Computed values

crystal, space group, method, volume per atom [Å3/atom]
Ag8AuCu3, "C2/m, No. 12", EAM (force field), 15.9